Simulation summary

Calculations on the (11-20) surface of RaGaAs [P3m1] (10.9 Å film) with SG4 (remark: doubtful: it includes the strain energy of another functional's geometry) yield a surface formation energy of 0.47 J/m².
With r2SCAN, we obtain for the (11-20) Zn3S2Se surface [P3m1] (thickness t = 3.9 Å) a valence band maximum below the vacuum level of 6.24 eV.
With HISS, we obtain for chlorine substituting for sulfur (Cl_S) in AgSO4 (silver(II) sulfate) [P-1] (substituted fraction x = 1/6) a density of states within about 0.4 eV of the Fermi energy of 0.277 states/eV per atom.
Calculations on titanium substituting for tantalum (Ti_Ta) in TaBi3O7 [C2221] (substituted fraction x = 1/4) with r2SCAN yield a substitution energy of 1.54 eV.
With TM, we obtain for Zn2CdMg3Te3S3 [Pm] (remark: doubtful: it includes the strain energy of another functional's geometry) an alloy formation enthalpy from the R3m parent compounds Mg3CdZn2S6 and Mg3CdZn2Te6 of 38.67 meV per atom.
With HSE06, we obtain for the (010) Al2Ge2O7 surface [P21/c] (thickness t = 9.6 Å) a valence band maximum below the vacuum level of 8.95 eV.
Calculations on a neutral Cd interstitial in CsScCdCl6 [P312] (27-atom cell, from the pure elements) with r2SCAN+D3(BJ) yield a defect formation energy of 1.22 eV.
With r2SCAN, we obtain for a freestanding sheet of SnVZrSe6 [Cm] (2-layer) (remark: doubtful) a spin polarisation near the Fermi level of 67.58 %.
Calculations on Se substituting for O (site 3 of 5) in CaGe2O5 [P-1] (5% Se) with HISS yield a calculated width of the largest electronic gap close to E_F of 4.682 eV and a calculated energy separation between the highest filled and lowest empty states of 4.682 eV.
With r2SCAN, we obtain for WLuO4Cl [P-1] a calculated width of the largest electronic gap close to E_F of 3.733 eV and a calculated energy separation between the highest filled and lowest empty states of 3.733 eV.
Calculations on NaGaO2 (sodium gallate) [I-42d] with HSE06 yield a ΔE_f of -1.96 eV/atom.
With MACE-MPA-0 (machine-learned potential), we obtain for Fe11Si [Cmmm] a wavenumber of the lowest-lying optical phonon at the Brillouin zone centre (negative if imaginary) of 141.7 cm^-1.